Calculated properties

| Crystal | Case | Method | Remark | Areal density of contacts from the film's Ti to the electrode's Al [per nm²] | Shortest length of contacts from the film's Ti to the electrode's Al [Å] | Mean length of contacts from the film's Ti to the electrode's Al [Å] |
|---|---|---|---|---|---|---|
| MFM capacitor of tetragonal (P4mm) BaTiO$_3$ (001) with its Ni-terminated NiAl(001) top and bottom electrodes shorted | 16 cation planes thick, ending in TiO2 below and BaO above, CsCl-type NiAl strained to fit the film, abrupt single-domain model, polarized toward the top interface, at the interface that the polarization points away from | r2SCAN+rVV10 | not checked against measurements | 6.4 | 3.35 | 3.35 |